[RPBE//r²SCAN+rVV10] chlorine-terminated Si(001)-2×1 surface with SB steps in the rebonded configuration, reaction SiH4(g) + Cl* → SiH3* + HCl(g) (exchange with a surface group; the two bonds swap partners) at a surface Si atom that is rebonded to a step, surface cell area 4.73 nm² (remark: not checked against measurements): surface reaction barrier from the adsorbed reactant, E_act = 2.17 eV, ΔETS with reactants at infinite separation as reference = 2.42 eV, reverse barrier from the adsorbed products = 1.10 eV, overall activation energy, largest rise from any state to a later one, with desorption included = 2.42 eV
[ωB97M-V//r²SCAN+rVV10] amorphous HfO2 surface with an OH density of 6.7 nm⁻², reaction O-H* + Hf(OtBu)4 → O-Hf(OtBu)3* + tBuOH (Hf(OtBu)4 = tetrakis(tert-butoxo)hafnium), 2.39 nm² surface unit cell (remark: r2SCAN+rVV10 missed its lab check on barriers; one patch of a glass that a learned potential made): ETS − EIS, with the adsorbed state as initial state (IS) = 0.58 eV, ΔE‡ relative to the separated reactants = -2.12 eV
[HSE06-D3(BJ)//r²SCAN+rVV10 with a ωB97M-V cluster correction] a-SiO2 with a free-OH surface coverage of 1.4 groups/nm², etch step (*O)3SiF + HF(g) + H2O(g) → (*O)2SiF2 + *OH + H2O(g) (HF breaking the Si-O back bond, with H2O as the proton's relay), 1.45 nm² slab cell, reaction at the Si with starting bonds of 1.58 Å to F and 1.62, 1.64 and 1.66 Å to O, of which the 1.66 Å one is cleaved (remark: r2SCAN+rVV10 missed its lab check on barriers; a lower adsorbed state, with the proton already passed, may exist; one patch of a glass that a learned potential made; one site of one small amorphous model; the surface is metastable, as it has a lower form): E(TS) − E(adsorbed reactants) = 0.44 eV
[r²SCAN+rVV10] bare β-Si3N4(0001), reaction Hf(NMe2)3* → Hf(NMe2)2* + NMe2* (further dissociation; following Hf(NMe2)4 → Hf(NMe2)3* + NMe2*; the grafted Hf is bonded to one N of the surface), surface cell area 1.50 nm² (remark: not checked against measurements; a lower path may exist; other bonds change too): barrier height with respect to the start of the path = 3.95 eV, reverse reaction barrier = 2.48 eV, max(Ej − Ei) over all states i and later states j of the reaction path = 3.95 eV
[rev-vdW-DF2//r²SCAN+rVV10] TiN (100), bare, reaction [C2H5O]* + Mo(PhEt)2 → [C2H5O]Mo(PhEt)* + PhEt (Mo(PhEt)2 = bis(ethylbenzene)molybdenum) at a full inhibitor layer of ethanol (bound by EtOH → C2H5O* + ½ H2; 6.7 per nm²), 1.78 nm² surface unit cell (remark: not checked against measurements; from a constrained structure, not a true saddle; its electronic state is in doubt): ETS − EIS, with the adsorbed state as initial state (IS) = 3.68 eV
[rev-vdW-DF2//r²SCAN+rVV10] amorphous Al2O3 surface of 7.2 OH/nm² carrying the O-WCl4* product of the WCl5 step O-H* + WCl5 → O-WCl4* + HCl, reaction WCl4* + H2 → WHCl3* + HCl, 1.11 nm² surface unit cell (remark: not checked against measurements; one patch of a glass that a learned potential made; the precursor's own reaction is doubtful; the slab has a lower form): ETS − EIS, with the adsorbed state as initial state (IS) = 0.94 eV, ΔE‡ relative to the separated reactants = 1.00 eV, E(adsorbed products) − E(separated reactants) = 0.57 eV, ΔEr for non-interacting reactants going to non-interacting products = 1.01 eV, energy cost of desorbing the volatile by-product = 0.44 eV
[HSE06-D3(BJ)//r²SCAN+rVV10 with a ωB97M-V cluster correction] otherwise H-terminated Si(110), reaction AsH3(g) → AsH2* + H* (dissociative adsorption; AsH2 goes to the Si atom and H to the Ge atom) at two bonded surface atoms (bare Si and bare Ge), surface cell area 1.25 nm² (remark: r2SCAN+rVV10 missed its lab check on barriers): surface reaction barrier from the adsorbed reactant, E_act = 0.84 eV, ΔETS with reactants at infinite separation as reference = -0.03 eV, reverse reaction barrier = 2.19 eV
[rev-vdW-DF2//r²SCAN+rVV10] bare Cu(111), reaction SiH4 → SiH3* + H* (dissociative adsorption), 0.88 nm² cell (remark: r2SCAN+rVV10 missed its lab check on barriers): surface reaction barrier from the adsorbed reactant, E_act = 0.02 eV, ΔETS with reactants at infinite separation as reference = -0.19 eV, reverse reaction barrier = 0.49 eV, max(Ej − Ei) over all states i and later states j of the reaction path = 0.02 eV
[HSE06-D3(BJ)//r²SCAN+rVV10] clean Ge(001)-2×1, strained by −1.5% in its plane, reaction SiHCl3(g) → SiHCl2* + Cl* (dissociative adsorption; the two halves go to the two atoms of one dimer) at whichever two nearby dimer atoms give the lowest path (bare Ge and bare Ge), 2.48 nm² cell (remark: r2SCAN+rVV10 missed its lab check on barriers): surface reaction barrier from the adsorbed reactant, E_act = 0.38 eV, ΔETS with reactants at infinite separation as reference = -0.16 eV, reverse reaction barrier = 1.68 eV, max(Ej − Ei) over all states i and later states j of the reaction path = 0.38 eV